{"formula": "CoSi2", "sg": "Fm-3m", "case": "free-standing 0.75 nm thick (110) film, 4 atomic planes, ordered array of 5 Cl adatoms per nm² on the upper surface", "xc": "RPBE on rescaled r2SCAN geometries", "DOS at EF per conductor atom [states/(eV atom)]": 0.624}
{"formula": "an O vacancy near the interface of nitrided SiO2 on the polar faces of 4H-SiC", "case": "4.6 Å into the amorphous SiO2 from interface 1, the Si face, (0001), of 4H-SiC against nitrided SiO2, at a site bonded to 2 Si", "xc": "HSE06", "remark": "one site in one model; one charge is only metastable; this method missed its lab check", "(0/-1) charge transition level above the a-SiO2 VBM [eV]": 6.62, "separation between the amorphous SiO2 conduction-band edge and the 0/-1 trap level, EC − Et [eV]": 0.85}
{"formula": "amorphous SiO2 with 4.1 OH per nm²", "case": "C atom (in a molecule with no bond to the surface; bonded to 2 H, O and C) of intact adsorbed BuOH, coverage 0.69 per nm²", "xc": "PBEsol ΔSCF on r2SCAN+rVV10 geometries", "remark": "its lab check passed, but had no case like this; one small patch, and a learned potential made the glass; the surface is metastable, as it has a lower form", "C 1s binding energy (referenced to the vacuum level of the adsorbate-free surface, calibrated to one measured line) [eV]": 291.89}
{"formula": "elementary step CH3CHCHCH2* + * → CH2CHCHCH2* + H* on Rh(111)", "xc": "optB88-vdW//rev-vdW-DF2", "remark": "the same calculation in rev-vdW-DF2 missed its lab check", "activation energy (Ea) relative to the adsorbed reactant state [eV]": 0.63}
{"formula": "adsorbate-free Mo(110) surface", "case": "ordered monolayer of the alkyne C14H26 (R-C≡CH → RCC* + ½ H2, R = dodecyl), surface density 4.09 molecules per nm², 2 in each cell", "xc": "BEEF-vdW on rev-vdW-DF2 geometries", "remark": "this kind of calculation missed its lab check; such changes were mostly too negative", "work function change upon coating [eV]": -0.71}
{"formula": "InGaZnO4 (amorphous)", "case": "O atom (bonded to 3 In and 1 Ga; 2.89 Å from the defect) at an O vacancy holding one H (charge +1; as H on metal; the missing O was bonded to 1 In and 3 Ga; nearest metals Ga at 2.0 Å, Ga at 2.3 Å, Ga at 2.4 Å, In at 2.5 Å and Ga at 3.7 Å)", "xc": "r2SCAN", "remark": "such values missed their lab check; a learned potential made the glass; the sign means little, as η is near 1", "¹⁷O quadrupolar coupling constant C_Q [MHz]": -2.72, "quadrupolar asymmetry parameter ηQ": 0.96}
{"formula": "Y_Hf + V_O complex at the (110)-plane 180° domain wall in Pca2₁ orthorhombic Hf0.5Zr0.5O2", "case": "with the tetragonal pattern reversed and the polar layers in register, cations ordered in planes that alternate along c, charge +1, defect at (0, 0, 0) and (0.25, -0.25, -0.25) of the non-polar parent's cell, 3-fold O site, one defect per 74 Å² of wall, wall moving with oxygen crossing the cation plane", "xc": "LDA on r2SCAN+rVV10 geometries", "remark": "not checked against measurements; the defect changes its form as the wall passes; a layer can be half reversed, so the wall's places are only nominal; the wall slides freely from some places; depends on the cell's width; uncorrected for its images' field, which can attract the wall", "overall barrier to wall passage through the defect, lower-barrier direction [eV]": 1.072, "highest overall energy barrier for domain-wall motion past the defect in the harder direction [eV]": 1.304}
{"formula": "second transition state in the aqueous oxidation of the Ge-Si bond of Ge(GeH3)2(OH)-SiH3 (a cluster model of SiGe) by H2O2", "case": "3 further explicit waters, etchant at 1 mol/L, multistep oxidation; at this point: Ge-O forms, Ge-Si breaks, O-O breaks and 2 H transfers", "xc": "ωB97M-V/SMD//B3LYP-D4", "Wiberg bond order between the central Ge and the leaving Si": 0.39, "IAO net charge q(Ge) of the central atom [e]": 0.20, "leaving-silicon IAO charge [e]": 0.84, "bond order (Wiberg) of the nascent Ge–O bond": 0.13}
{"formula": "zinc blende Ge0.5Si0.5", "case": "carbon dopant on a germanium site, at the chemical-potential limit giving the lowest formation energy, Δμ(C) = -0.59 eV, Δμ(Ge) = 0 eV (elemental references)", "xc": "r2SCAN with HSE06 band edges", "remark": "not converged with the cell's size; not checked against measurements", "E_form at the VBM (q = -1) [eV]": 3.54}
{"formula": "bare W(110) versus amorphous SiO2 with 4.1 OH per nm²", "case": "initial uptake of tetrakis(ethylmethylamido)hafnium after the inhibitor bis(dimethylamino)dimethylsilane (100 Pa; a full layer wherever it stays), precursor at 10 Pa", "xc": "transition-state theory on optB88-vdW//r2SCAN+rVV10 (no better than guessing on published processes)", "remark": "r2SCAN+rVV10 missed its lab check on sticking probabilities; first steps on ideal surfaces, not a film's selectivity; one patch of a glass that a learned potential made; the slab has a lower form; this approach missed its lab check on selectivity; uptake on SiO2 is rough; uptake on W(110) may be too high", "log10 of the ratio of the uptake rate on W(110) to that on SiO2 at 150 °C": -10.6, "log10 of the ratio of the uptake rate on W(110) to that on SiO2 at 250 °C": -8.4, "log10 of the ratio of the uptake rate on W(110) to that on SiO2 at 350 °C": -7.0}
{"formula": "the gas-phase dissociative electron attachment e⁻ + RuH2(PF3)2 → RuH2(PF3) + PF3⁻", "xc": "PBE0-D3(BJ)//ωB97X-D3(BJ)", "remark": "not checked against measurements", "thermochemical reaction threshold ΔE(0 K) [eV]": 1.96}
{"formula": "amorphous In-Ga-Zn-O (In:Ga:Zn = 2:1:2)", "case": "O atom (bonded to 1 In, 1 Ga and 1 Zn; 2.66 Å from the defect) at interstitial H (charge -1; as a hydroxyl; nearest metals Ga at 2.5 Å, Ga at 2.6 Å, Zn at 2.7 Å, Zn at 2.7 Å and Zn at 3.0 Å)", "xc": "LAK on r2SCAN geometries", "remark": "such values missed their lab check; a learned potential made the glass; it may ionize in a larger cell; metals trap two of the electrons, and in HSE06 such forms are almost never as stable as charge +1; includes a lasting rearrangement of the glass", "¹⁷O quadrupolar coupling constant C_Q [MHz]": 4.11}